Computed values

Formula; Space group; Theory; ΔE (vs. Pcca phase) [meV per atom]
LiHS; Ama2; AM05; 0.070